First-principles data

Formula; Space group; Case; Theory; Remark; ⁶⁹Ga A-tensor eigenvalue of least magnitude [MHz]; Gallium-69 hyperfine parameter along the principal axis of second-strongest coupling [MHz]; Gallium-69 hyperfine parameter along the principal axis of strongest coupling [MHz]
wurtzite GaN; P63mc; Al on Ga's site next to Mn on Ga's site, charge +1, spin 3/2, about C1 symmetry, nucleus: Ga with 4 N at 1.93 to 2.00 Å, 3.22 Å from the atom with the most spin; HSE06; the isotropic part lacks core polarization; 25.8; 26.2; 31.0
monoclinic Ga2O3; -; strontium at the gallium position (Sr_Ga), charge +2, spin 3/2, on the Ga site with 6 O at a mean 2.00 Å, about Cs symmetry, nucleus: Ga with 4 O at 1.81 to 1.87 Å, 3.89 Å from the atom with the most spin, mean of 2 alike; HSE06; "a lower, rearranged state exists; a state with opposed spins is lower; the ground state is unsure; the isotropic part lacks core polarization"; -18.0; -18.2; -19.0